Computed values

Ti2CSn in Ama2, #40
functional: DFT-PBEsol
mean density of states in a window of roughly ±0.2 eV centred on EF: 0.831 states/eV per atom

TaMoN2 in Pmm2, #25, ordering with Pmm2 symmetry, 17% of pairs unlike
functional: DFT-PBEsol
volume per atom: 10 Å³/atom

Fe4C2AsSe in P-6m2, #187
functional: optB86b-vdW
net spin moment: 0.5 μ_B/atom

Ga2AlP3 in Cm, at 1 GPa
functional: DFT-PBEsol
hole effective mass (harmonic mean over directions): 0.310 m_0

Sr2UMnO6 in Fm-3m, #225
functional: SevenNet-l3i5 (machine-learned potential)
remark: without LO-TO splitting
highest Γ-point phonon frequency: 738 cm⁻¹

AsS2 in Pa-3
functional: rev-vdW-DF2
volume per atom: 20 Å³/atom

CdAl2O4 in P21/m
functional: DFT-HSE06
average nearest-neighbor distance at the 7-coordinate Cd site: 2.420 angstrom

Ca3Ag2Al in P4/mmm, #123
functional: DFT-r2SCAN
volume per atom: 25 Å³/atom

Ni2In-type MnFeGe, uniaxial strain ε = +2% along [1-100]
functional: PBEsol+DMFT
largest long-lived d-shell local moment in the paramagnetic state: 3.095 μ_B
highest instantaneous on-site magnetic moment of the d electrons: 3.349 μ_B

Ta3NbO10 in Cm, at 4 GPa
functional: DFT-PBEsol
volume per atom: 14 Å³/atom

C26H26Br2N2S3 in P-1
functional: TM
remark: doubtful: it includes the strain energy of another functional's geometry
formation energy from the elements: -0.1 eV per atom

Au2Pb3 in P63/mmc, -0.5% biaxial strain in the (0001) plane
functional: DFT (LDA)
mean density of states in a window of roughly ±0.2 eV centred on EF: 0.489 states/eV per atom

KBrI6 in C2/m, #12
functional: DFT-HSE06
remark: doubtful: it includes the strain energy of another functional's geometry
formation energy from the elements: -0.5 eV per atom

BaPd4O8 in R-3m
functional: MACE-MPA-0 (machine-learned potential)
formation energy from the elements: -0.9 eV per atom

In6AlSb7 in R3m
functional: DFT-r2SCAN
formation energy from the elements: -0.2 eV per atom

BiSbP2Te6 in Cm
functional: vdW-DF3-opt1
volume per atom: 30 Å³/atom